First-principles data

| Crystal | Case | Method | Remark | Result |
|---|---|---|---|---|
| solid C4H11ClSi (SMILES C[Si](C)(C)CCl) | molecular crystal, space group Pna21, 4 formula units per primitive cell | rev-vdW-DF2 | this method missed its lab check on differences between like compounds; melting and decomposition are ignored; this functional's sublimation energies depend on the pseudopotentials | log10 of the vapor pressure in Pa at -75 °C -0.4; log10 of the vapor pressure in Pa at -25 °C 2.6; log10 of the vapor pressure in Pa at 25 °C 4.6; sublimation temperature at 1 Torr vapor pressure 239 K |
| solid Gd(iPr-guan)3 | molecular solid, P1̄, 2 f.u. per primitive cell | r2SCAN+rVV10//rev-vdW-DF2 | the same calculation in rev-vdW-DF2 missed its lab check on differences between like compounds; melting and decomposition are ignored | log10 of the vapor pressure in Pa at 25 °C -8.6; log10 of the vapor pressure in Pa at 150 °C -0.6; log10 of the vapor pressure in Pa at 200 °C 1.4; log10 of the vapor pressure in Pa at 250 °C 3.0; sublimation temperature at 1 Torr vapor pressure 494 K |
| solid In2(C6H12NO)2(Me)4 (C6H12NO has SMILES CC([O-])=NC(C)(C)C) | molecular crystal, space group P-1, hypothetical packing copied from the Al analogue | PBE0-D4//rev-vdW-DF2 | the same calculation in rev-vdW-DF2 missed its lab check on differences between like compounds; melting and decomposition are ignored; this method overstates metal-organics' vapor pressures, on average over tenfold | log10 of the vapor pressure in Pa at 25 °C 0.8; log10 of the vapor pressure in Pa at 75 °C 3.3; log10 of the vapor pressure in Pa at 125 °C 5.1; sublimation temperature at 1 Torr vapor pressure 323 K |
| solid Mg2(dmamp)2(acac)2 | P1̄ molecular crystal with 1 formula unit in the primitive unit cell | r2SCAN-D4//rev-vdW-DF2 | the same calculation in rev-vdW-DF2 missed its lab check on differences between like compounds; melting and decomposition are ignored; this method overstates metal-organics' vapor pressures, on average over tenfold | log10 of the vapor pressure in Pa at 25 °C -2.6; log10 of the vapor pressure in Pa at 100 °C 1.9; log10 of the vapor pressure in Pa at 150 °C 4.0; log10 of the vapor pressure in Pa at 200 °C 5.6; sublimation temperature at 1 Torr vapor pressure 378 K |